Simulation summary

Calculations on PtNi2Si4 (R-3m) (at 3 GPa) with BLYP yield a cell volume per atom of 14.4 A^3/atom. Calculations on Ba<sub>4</sub>Zn (I4/m) with AM05 yield a theoretical bandgap of 0.00 eV. Calculations on Al7P5Sb2 (R3m) with r2SCAN yield a lowest zone-centre optic mode frequency (negative when imaginary) of 39.12 cm⁻¹, an average lattice thermal conductivity at 300 K of 32.84 W/m·K, a lattice thermal conductivity perpendicular to the c axis at 300 K of 42.16 W/m·K, a lattice thermal conductivity κ<sub>L</sub> along c at 300 K of 14.22 W/m·K and an average κ<sub>L</sub> at 300 K (isotopically pure) of 33.22 W/m·K. With SCAN, we obtain for TiPb<sub>2</sub>S<sub>3</sub>Se<sub>3</sub> (P3m1) an electronic DOS in a window of about ±0.2 eV centered on the Fermi energy of 0.168 states/eV per atom. Calculations on Cu2IrAg (Pmmm) with rev-vdW-DF2 yield a cell volume per atom of 13.9 A^3/atom. With HSE06+D3, we obtain for CdI2-type NiO<sub>2</sub> (sheared by +1.2% between the [1-100] and [0001] axes) a theoretical bandgap of 2.65 eV. With HSE06, we obtain for MoPd<sub>2</sub> (R-3m) a cell volume per atom of 14.9 A^3/atom. Calculations on Cs2RuBr5Cl (I4mm) with PBEsol yield a B<sub>0</sub> of 12 GPa. Calculations on Ge<sub>3</sub>S<sub>5</sub>Te (P31m) with rVV10 (remark: without LO-TO splitting) yield a maximum zone-center phonon frequency (no LO-TO splitting) of 331 cm⁻¹. Calculations on Y<sub>3</sub>CoNi<sub>2</sub> (P4/mmm) with PBEsol yield a cell volume per atom of 18.3 A^3/atom. With rev-vdW-DF2, we obtain for InAl<sub>3</sub>AsSb<sub>3</sub> (R3m) a formation energy per atom of -0.20 eV atom⁻¹. Calculations on Cs<sub>2</sub>AuAs (Cmcm) (at p = 2 GPa) with r2SCAN yield a lowest zone-centre optic mode frequency (negative when imaginary) of 41.20 cm⁻¹.